First-principles data

* α-Al2O3 (R-3c), Cl on O's site next to F on O's site, charge -1, spin 1/2, about C1 symmetry, nucleus: O with 4 Al at 1.79 to 2.02 Å, 2.67 Å from the atom with the most spin: PBEsol on HSE06 geometries (remark: this charge is never the stable one) isotropic ¹⁷O hyperfine coupling a -90.0 MHz, axial ¹⁷O hyperfine coupling b (A∥ = a + 2b) -10.2 MHz, quadrupole coupling eQVzz/h of ¹⁷O 2.30 MHz, net spin on the atom (in its Voronoi cell) 0.079 electrons
* magnesium oxide (MgO), Ga_Mg-Ti_Mg complex, charge -1, spin 1, about C2v symmetry, nucleus: O with 4 Mg at 1.90 to 2.11 Å and 1 Ti at 2.16 Å, 2.16 Å from the atom with the most spin, mean of 2 alike: PBEsol on HSE06 geometries isotropic ¹⁷O hyperfine coupling a 3.11 MHz, axial ¹⁷O hyperfine coupling b (A∥ = a + 2b) -2.67 MHz, quadrupole coupling eQVzz/h of ¹⁷O 1.66 MHz, net spin on the atom (in its Voronoi cell) 0.049 electrons
* monoclinic HfO2 (P21/c), Hg on Hf's site, charge -3, spin 1/2, about C1 symmetry, nucleus: O with 3 Hf at 2.09 to 2.14 Å, 2.59 Å from the atom with the most spin: DD-PBE0 on HSE06 geometries (remark: this charge is never the stable one) isotropic ¹⁷O hyperfine coupling a -46.4 MHz, axial ¹⁷O hyperfine coupling b (A∥ = a + 2b) -5.64 MHz, quadrupole coupling eQVzz/h of ¹⁷O 1.76 MHz, net spin on the atom (in its Voronoi cell) 0.052 electrons
* monoclinic ZrO₂ (P2₁/c), Ge_Zr-Ta_Zr complex, charge 0, spin 1/2, about C1 symmetry, nucleus: O with 1 Ta at 2.07 Å and 2 Zr at 2.12 to 2.20 Å, 2.61 Å from the atom with the most spin: r2SCAN on HSE06 geometries (remark: this charge is never the stable one; in a test radical the isotropic part was over 25% off the all-electron value) isotropic ¹⁷O hyperfine coupling a -52.5 MHz, axial ¹⁷O hyperfine coupling b (A∥ = a + 2b) -7.80 MHz
* alpha-quartz GeO2 (P3121), S on O's site, charge +1, spin 1/2, about C1 symmetry, nucleus: O with 2 Ge at 1.74 to 1.75 Å, 3.39 Å from the atom with the most spin: DD-PBE0 on HSE06 geometries (remark: a lower, rearranged state exists) isotropic ¹⁷O hyperfine coupling a -4.70 MHz, axial ¹⁷O hyperfine coupling b (A∥ = a + 2b) -1.67 MHz, quadrupole coupling eQVzz/h of ¹⁷O -7.47 MHz, net spin on the atom (in its Voronoi cell) 0.012 electrons
* ordered Hf₀.₅Zr₀.₅O₂ (Pc), Ga_Hf-La_Zr complex, polar orthorhombic phase, Hf and Zr in alternate (001) planes, charge -1, spin 1/2, about C1 symmetry, nucleus: O with 2 Zr at 2.04 to 2.17 Å and 1 Hf at 2.13 Å, 2.58 Å from the atom with the most spin: r2SCAN on HSE06 geometries (remark: this charge is never the stable one; in a test radical the isotropic part was over 25% off the all-electron value) isotropic ¹⁷O hyperfine coupling a -10.2 MHz, axial ¹⁷O hyperfine coupling b (A∥ = a + 2b) -8.76 MHz
* β-Ga₂O₃ (C2/m), Li_Ga-Si_Ga complex, charge 0, spin 1/2, on the Ga site with 4 O at a mean 1.84 Å and the Ga site with 4 O at a mean 1.84 Å, about C1 symmetry, nucleus: O with 3 Ga at 1.85 to 1.99 Å, 2.53 Å from the atom with the most spin: DD-PBE0 on HSE06 geometries isotropic ¹⁷O hyperfine coupling a -28.7 MHz, axial ¹⁷O hyperfine coupling b (A∥ = a + 2b) -19.1 MHz, quadrupole coupling eQVzz/h of ¹⁷O 3.97 MHz, net spin on the atom (in its Voronoi cell) 0.106 electrons
* bixbyite In₂O₃, P_O center, charge +2, spin 1/2, about C1 symmetry, nucleus: O with 4 In at 2.13 to 2.24 Å, 3.55 Å from the atom with the most spin: r2SCAN on HSE06 geometries (remark: this charge is never the stable one; in a test radical the isotropic part was over 25% off the all-electron value) isotropic ¹⁷O hyperfine coupling a -11.4 MHz, axial ¹⁷O hyperfine coupling b (A∥ = a + 2b) -5.60 MHz
* α-quartz SiO2 (P3221), Ga on Si's site next to interstitial Li, charge +1, spin 1/2, about C1 symmetry, nucleus: O with 2 Si at 1.59 to 1.64 Å, 2.54 Å from the atom with the most spin: r2SCAN on HSE06 geometries (remark: HSE06, which gave the structure, may spread the hole too far; in a test radical the isotropic part was over 25% off the all-electron value) isotropic ¹⁷O hyperfine coupling a -6.71 MHz, axial ¹⁷O hyperfine coupling b (A∥ = a + 2b) -13.6 MHz
* cubic Y₂O₃, Bi_Y center, charge -1, spin 1/2, on the Y site with 6 O at a mean 2.28 Å, about C3 symmetry, nucleus: O with 4 Y at 2.25 to 2.32 Å, 5.69 Å from the atom with the most spin, mean of 3 alike: r2SCAN on HSE06 geometries (remark: this charge is never the stable one; in a test radical the isotropic part was over 25% off the all-electron value) isotropic ¹⁷O hyperfine coupling a -1.45 MHz, axial ¹⁷O hyperfine coupling b (A∥ = a + 2b) -0.33 MHz
* monoclinic indium gallium zinc oxide (InGaZnO₄) (P2/m), Li_Zn-Zn_Ga complex, Ga and Zn ordered in rows, charge +1, spin 3/2, about C1 symmetry, nucleus: O with 1 Ga at 1.92 Å, 1 Li at 2.00 Å and 1 Zn at 2.05 Å, 3.34 Å from the atom with the most spin: HSE06 isotropic ¹⁷O hyperfine coupling a -16.8 MHz, axial ¹⁷O hyperfine coupling b (A∥ = a + 2b) -41.7 MHz, quadrupole coupling eQVzz/h of ¹⁷O -13.3 MHz, field-gradient asymmetry η 0.33, net spin on the atom (in its Voronoi cell) 0.825 electrons, net s spin on the atom (in its PAW sphere) 0.012 electrons
* hexagonal La2O3 (P-3m1), Zn on La's site, charge -2, spin 1/2, about Cs symmetry, nucleus: O with 5 La at 2.38 to 2.90 Å, 3.13 Å from the atom with the most spin, mean of 3 alike: HSE06 (remark: this charge is never the stable one) isotropic ¹⁷O hyperfine coupling a -22.4 MHz, axial ¹⁷O hyperfine coupling b (A∥ = a + 2b) -3.77 MHz, quadrupole coupling eQVzz/h of ¹⁷O 1.44 MHz, field-gradient asymmetry η 0.05, net spin on the atom (in its Voronoi cell) 0.045 electrons, net s spin on the atom (in its PAW sphere) 0.003 electrons
* HfSiO4 (I41/amd), Co on Hf's site, charge -2, spin 3/2, about Cs symmetry, nucleus: O with 1 Si at 1.60 Å and 1 Hf at 2.04 Å, 2.39 Å from the atom with the most spin: HSE06 isotropic ¹⁷O hyperfine coupling a -6.70 MHz, axial ¹⁷O hyperfine coupling b (A∥ = a + 2b) -1.88 MHz, quadrupole coupling eQVzz/h of ¹⁷O -3.38 MHz, field-gradient asymmetry η 0.22, net spin on the atom (in its Voronoi cell) 0.023 electrons, net s spin on the atom (in its PAW sphere) 0.002 electrons
* rutile TiO₂ (P4₂/mnm), Al_Ti-Hᵢ complex, charge -1, spin 1/2, about C1 symmetry, nucleus: O with 3 Ti at 1.87 to 2.03 Å, 2.03 Å from the atom with the most spin, the higher in isotropic coupling's size of 2 such: DD-PBE0 on HSE06 geometries isotropic ¹⁷O hyperfine coupling a 5.16 MHz, axial ¹⁷O hyperfine coupling b (A∥ = a + 2b) -2.39 MHz, quadrupole coupling eQVzz/h of ¹⁷O 1.25 MHz, net spin on the atom (in its Voronoi cell) 0.013 electrons